DFT results

According to PBEsol, FeSi (P21/c) (+1.6% uniaxial strain along [100], other dimensions held) has a density of states N(E) averaged over approximately EF ± 0.2 eV of 0.912 states/eV per atom, a spin polarization ratio near the Fermi energy of -30.71 %, a maximum atom-resolved spin moment of 0.846 μB, an energy relative to the unstrained structure of 3.524 meV per atom and a uniaxial stress (+ tensile, − compressive) of 6.666 GPa.

At the PET-OMat-S (machine-learned potential) level, S1 Sb4 Sc5 (I4/m) (remark: without LO-TO splitting) shows a highest-frequency Γ mode without LO–TO splitting of 237 cm^-1.

According to r²SCAN, CsBrF6 (R-3m) has an enthalpy of formation of -1.62 eV per atom.

At the OFR2 level, Pt2 Se8 Sn1 Zr1 (C2/m) shows a CBM effective mass of 1.34 m0.

According to PET-OMat-S (machine-learned potential), Al1 As1 B3 Sb3 (Pmm2) has a VRH shear modulus G of 55.92 GPa, a Young's modulus (Voigt–Reuss–Hill average) of 137.4 GPa, a Poisson's ratio (Voigt–Reuss–Hill average) of 0.229, a theoretical Vickers hardness (Hv, empirical model) of 8.444 GPa, an aggregate compressional wave velocity VP of 5.505 km/s and a shear sound speed (polycrystalline) of 3.265 km/s.

At the r²SCAN level, In1 Ir1 Ta1 Tc1 (P4₂/mmc) shows a theoretical bandgap energy of 0.00 eV.

At the r²SCAN+rVV10 level, Ir1 La3 Mg3 Pd2 (P6̄2m) shows an enthalpy of formation of -0.62 eV per atom.

At the MACE-MPA-0 (machine-learned potential) level, Cr1 Ge1 V6 (Pm3̄) shows a VRH shear modulus G of 71.06 GPa, a Young's modulus (Voigt–Reuss–Hill average) of 183.1 GPa, an elastic stiffness coefficient c11 of 260.2 GPa, an elastic stiffness coefficient c12 of 85.89 GPa, an elastic stiffness coefficient c44 of 61.97 GPa and a Poisson's ratio (Voigt–Reuss–Hill average) of 0.288.

According to r²SCAN, In1 Ni1 Pd1 Sn1 (P4mm) has a density of states N(E) averaged over approximately EF ± 0.2 eV of 0.362 states/eV per atom and an average Fermi velocity of 6.891 10⁵ m/s.

At the PBEsol level, Sn4 Zr5 (P6₃/mcm) shows a theoretical bandgap energy of 0.00 eV.

According to AM05, Na5H4F (R-3m) (remark: doubtful: it includes the strain energy of another functional's geometry) has an enthalpy of formation of -0.65 eV per atom.

According to LDA+U, CaCoF6 (R-3m) (on the lattice of BaCoF6) has a net magnetic moment μ of 0.63 μ_B/atom.

At the MACE-MPA-0 (machine-learned potential) level, Mg2 Pb3 Se5 (R3̄m) shows a VRH shear modulus G of 24.29 GPa, a Young's modulus (Voigt–Reuss–Hill average) of 62.69 GPa, an elastic stiffness coefficient c11 of 73.91 GPa, an elastic stiffness coefficient c12 of 33.33 GPa, an elastic stiffness coefficient c13 of 37.93 GPa and an elastic stiffness coefficient c33 of 84.75 GPa.

According to r²SCAN, TlCuTiSe3 (P21/m) has an enthalpy of formation of -0.87 eV per atom.

At the SevenNet-0 (machine-learned potential) level, MnAu5 (Pmmn) shows an enthalpy of formation of -0.05 eV per atom.

According to PET-OMat-S (machine-learned potential), Ti2TaVN2 (P4mm) (-1.5% biaxial strain in the (100) plane, other dimensions held) has an energy relative to the unstrained structure of 8.265 meV per atom and a ⟨σ∥⟩ (tension positive) of -7.342 GPa.

According to LDA, TaNb4N5 (R-3m) (at 1.5 GPa) has a density of states N(E) averaged over approximately EF ± 0.2 eV of 0.473 states/eV per atom.

According to bond-order (force field), ordered Cd₀.₅Zn₀.₅Te (R3m) (remark: without LO-TO splitting) has a highest-frequency Γ mode without LO–TO splitting of 226 cm^-1.

At the r²SCAN level, Cr1 N2 Nb1 W2 (P4mm) shows a density of states N(E) averaged over approximately EF ± 0.2 eV of 0.326 states/eV per atom.

According to GW (G0W0 from r²SCAN), Si2H12B2N2 (P21/c) has a theoretical lowest direct bandgap of 6.812 eV.

According to r²SCAN, Al2 La1 Pd2 (P4/nmm) has a density of states N(E) averaged over approximately EF ± 0.2 eV of 0.659 states/eV per atom.

At the PBEsol level, Mn2 Pd3 (I4/mmm) (magnetic configuration: parallel) shows a theoretical bandgap energy of 0.00 eV.

According to MACE-MPA-0+D3(BJ) (machine-learned potential), AuInGeS4 (I-4) has an incompressibility of 42 GPa.

According to PBEsol, Ag1 O6 V2 (P1̄) (under an applied pressure of 6 GPa) has a maximum atom-resolved spin moment of 0.000 μB.